Within transition-state theory on RPBE with PBEsol's prefactor, a single Cu adatom on two layers of pseudomorphic Cu on Pt(111) (remark: not checked against measurements; it's partly embedded in the top layer; the added element's arrangement is assumed; only a scale, as the barrier is under 3 kT) is found to have a per-path rate constant for hopping in the lowest-barrier direction at 25 °C of 5.8e+11 s⁻¹, a per-path rate constant for hopping in the lowest-barrier direction at 100 °C of 8.8e+11 s⁻¹, a per-path rate constant for hopping in the lowest-barrier direction at 250 °C of 1.4e+12 s⁻¹ and a per-path rate constant for hopping in the lowest-barrier direction at 400 °C of 1.9e+12 s⁻¹.
an individual Hf atom on an uncovered GaN(10-10) substrate was studied in r²SCAN+rVV10 (remark: a lower site may have been missed), where its nearest N neighbor distance in the transition-state geometry of the most favorable hop equals 1.90 angstrom, its height h at the TS of the most favorable hop, above the top atom of the clean surface equals 1.67 angstrom, its q$_{Bader}$ at the saddle point of the easiest hop equals 1.10 e and its adatom spin moment magnitude (Hirshfeld) at the lowest-barrier hopping saddle point equals 0.75 μB.
the gas-phase ligand-exchange reaction WOCl$_{4}$ + GeH$_{4}$ → WH(O)Cl$_{3}$ + GeH$_{3}$Cl was studied in ωB97M-V//ωB97X-D3(BJ), where its Eckart transmission coefficient for the highest-energy transition state at 100 °C equals 1, its Eckart transmission coefficient for the highest-energy transition state at 200 °C equals 1, its Eckart transmission coefficient for the highest-energy transition state at 300 °C equals 1 and its Eckart transmission coefficient for the highest-energy transition state at 400 °C equals 1.
Within RPBE on r²SCAN geometries, Re interstitial migration in trigonal W$_{2}$C (P-31m) (remark: not checked against measurements) is found to have an in-plane migration barrier, (001) plane of 0.50 eV, an E$_{m}$ (3D) of 1.54 eV and a highest saddle-point energy along the Re diffusion path relative to bulk Re of 6.62 eV.
An ordered monolayer of the sulfonic acid C18H38O3S (R-SO3H → RSO3* + ½ H2, R = octadecyl) on bare Al(111) surface (4.15 molecules per nm², 2 per cell) was studied in BEEF-vdW on rev-vdW-DF2 geometries (remark: not checked against measurements; a thicker slab binds a little more weakly), where its ΔE$_{rxn}$ per molecule (vs uncoated surface + gas, negative if favourable) equals -3.03 eV.
Within LAK on r²SCAN geometries, an In atom (bonded to 4 O at 2.03 to 2.20 Å) in amorphous indium gallium oxide with an atomic In:Ga ratio of 1:1 (defect-free, quenched sample 6) (remark: such values missed their lab check, which had only other elements; a learned potential made the glass; the sign means little, as η is near 1) is found to have a quadrupole coupling constant C_Q of ¹¹⁵In of 198 MHz.
The $\mathrm{Cr_{Zr}}$ defect in monoclinic ZrO$_{2}$ (charge -2, spin 2, about C1 symmetry, nucleus: O with 3 Zr at 2.07 to 2.16 Å, 2.78 Å from the atom with the most spin) was studied in r²SCAN on HSE06 geometries (remark: in a test radical the isotropic part was over 25% off the all-electron value), where its isotropic hyperfine interaction with the oxygen-17 nucleus equals -5.18 MHz and its uniaxial hyperfine constant b of the oxygen-17 nucleus (A∥ = a + 2b) equals -0.74 MHz.
The reaction GaCl3(g) → GaCl2* + Cl* (dissociative adsorption) at the two atoms of one dimer (bare As and bare As) on β phase of the c(4×4) reconstruction of clean AlAs(001) (the dimer is the middle one of its block, 1.28 nm² cell) was studied in HSE06-D3(BJ)//r²SCAN+rVV10 (remark: its k-points omit Γ, so the gap may be too wide), where its computed thin-slab E$_{g}$ including surface states prior to reaction equals 1.64 eV, its E$_{HOMO}$ − E$_{vac}$ of the slab before the reaction step equals -5.55 eV, its E$_{LUMO}$ of the slab vs. vacuum (before the step) equals -3.91 eV, its computed HOMO–LUMO gap of the thin slab at the TS (including surface states) equals 1.26 eV and its computed thin-slab band gap including surface states with the products adsorbed equals 1.75 eV.